HSE06+D3(BJ) gives Ag2Au2TeSe [Cmm2] (remark: doubtful: it includes the strain energy of another functional's geometry) a formation energy referenced to the P4mm phases of Ag4TeSe and Au4TeSe of -32.99 meV per atom.